LAK gives the point defect Ca_La in cubic lanthanum hexaboride (space group Pm-3m, no. 221) (1 in every 4 substituted) (remark: doubtful: it includes the strain energy of another functional's geometry) a ΔE_sub of 1.00 eV.